Computed values

We ran r2SCAN+rVV10 on HfCl4 adsorbed on a full inhibitor layer of butanal (bound by butanal → C4H7O* + ½ H2; 3.8 per nm²), less one molecule per cell, on bare (0001) face of ruthenium (A = 1.57 nm² per cell) (remark: the inhibitors move aside, over an unknown barrier) and found that its shortest distance from the molecule's Cl to the surface's Ru is 2.43 Å, its shortest distance from the molecule's Hf to the surface's Ru is 2.78 Å, its shortest distance from the molecule's Hf to an inhibitor's O is 2.04 Å, its height of the precursor's Hf above the undisturbed layer's top heavy atom is -1.9 Å and its net Bader charge of the adsorbed molecule is -0.16 e.